Simulation summary

copper indium ditelluride (space group I-42d); r²SCAN+D3(BJ)-ATM; ΔEf -0.34 eV atom⁻¹ [measured: formation enthalpy -107.1 kJ/mol]
ZrNbSi2As2 (space group P4mm); PET-OMAD-S (machine-learned potential); ΔEf -0.77 eV atom⁻¹
Zr4ZnCdC2 (space group P-6m2); PET-MAD-S 1.6 (machine-learned potential); stiffness matrix element C44 28.83 GPa; ν_VRH 0.288; longitudinal acoustic velocity (polycrystalline average) 5.135 km s⁻¹; polycrystalline shear wave velocity 2.803 km s⁻¹; ΘD (elastic) 357.6 K
Ti4InGeN2 (space group P-6m2); PET-MAD-S 1.6 (machine-learned potential); lowest zone-center optical phonon frequency (negative if imaginary) 75.95 cm-1